Computed values

carbon dioxide-III / rVV10 / E − E(Pa-3): 7.75 meV/atom
fluorite-type silicon dioxide / RPA@r²SCAN / E − E(Pa-3): 804.7 meV/atom
MoO2 [Pbcn] / LAK (remark: doubtful: it includes the strain energy of another functional's geometry) / E − E(Pa-3): -40.80 meV/atom